Calculated properties

r2SCAN, averaged at 300 K, over all directions run on RbCuHfS3 (rubidium copper hafnium sulfide) (Cmcm) finished: mean hole effective mass m_h* = 0.71 m₀
r2SCAN+rVV10, without spin-orbit coupling, averaged at 300 K, over all directions run on RbY2AgS4 (Cmcm) finished: mean hole effective mass m_h* = 0.88 m₀